Calculated properties

| Crystal | Case | Method | Remark | Mean O–cation bond length, O with CN = 4 (cations), inside the film [Å] | Average Bader charge of μ4-O in the interior of the film [e] |
|---|---|---|---|---|---|
| free-standing rs-GaN(110) (bulk space group Fm-3m, thickness of 10 cation layers) | (2×2) surface cell of 50 Å², 3 H2O adsorbed per side | r²SCAN+rVV10 | not checked against measurements; the film's outer layers changed phase | 2.04 | -1.34 |